WC run on chalcopyrite ZnGeP2 in I-42d, +1.5% uniaxial strain along [001], other dimensions held (remark: doubtful) finished: conduction-band effective mass = 0.35 m_e
DFT-PBE run on GeSi5N8 in Pm, +2% uniaxial strain along [100], other dimensions held finished: conduction-band effective mass = 0.45 m_e
DFT (LDA) run on monoclinic GeSi5 in P2/m, #10, pressure: 3 GPa (remark: doubtful) finished: conduction-band effective mass = 0.25 m_e
DFT-PBEsol run on orthorhombic ordered CsSnCl1.5Br1.5 in Pmm2, #25, biaxial ε∥ = +1.2%, (001) plane finished: conduction-band effective mass = 0.16 m_e
DFT-PBEsol run on K2InGaSe4 in I-42m finished: conduction-band effective mass = 0.22 m_e
RPBE run on gallium(II) selenide, freestanding sheet finished: conduction-band effective mass = 0.16 m_e
DFT (LDA) run on trigonal ordered W0.5Mo0.5S1.5Te0.5 in P3m1, #156, biaxial ε∥ = -3%, (0001) plane finished: conduction-band effective mass = 0.47 m_e
DFT-r2SCAN run on monoclinic YScInN3 in Cm, #8, [001]–[010] shear strain: +1.5% finished: conduction-band effective mass = 0.39 m_e
DFT-PBE run on orthorhombic ordered Ge1.5Si1.5N4 in Imm2, #44, biaxial ε∥ = +1%, (001) plane finished: conduction-band effective mass = 0.38 m_e
DFT-PBEsol run on hexagonal Cs6CuAgO2 in P-6m2, #187, ε_biax = -1.5% in the (0001) plane, all other strains zero finished: conduction-band effective mass = 0.51 m_e
GFN1-xTB (tight binding) run on 21R-silicon carbide in R3m, #160, +4.5% strain along [1-100], no Poisson relaxation finished: conduction-band effective mass = 0.58 m_e [observed: unstrained SiC (α, wurtzite, P63mc): electron mass 0.6 m_e]
DFT (LDA) run on rhombohedral arsenic(III) chloride in R-3, #148, pressure: 1 GPa (remark: doubtful: it relaxed to a cell whose proportions differ from the given one's by over 8%) finished: conduction-band effective mass = 0.89 m_e
DFT-r2SCAN run on monoclinic ordered GaP0.8As0.2 in Cm, #8 (remark: doubtful) finished: conduction-band effective mass = 0.30 m_e
SCAN run on orthorhombic ordered AlP0.25As0.75 in Pmm2, #25 finished: conduction-band effective mass = 0.31 m_e
DFT-PBEsol run on tetragonal tantalum mononitride in I41md, #109, biaxial ε∥ = -2%, (001) plane finished: conduction-band effective mass = 0.39 m_e
DFT-PBEsol run on rhombohedral Sc3AlO6 in R3, #146 finished: conduction-band effective mass = 2.41 m_e